HfTiIn5 in Cmmm by r²SCAN -> density 8.46 g/cm³, energy above competing phases 1 meV/atom, cohesive energy 3.54 eV/atom, states at Fermi level 0.40 per eV per atom